First-principles data

When orthorhombic BaCaIrAgN (Imma) (biaxially strained by +1% in the (001) plane) is calculated with HSE06, the mean atomic volume is 23 Å3/atom.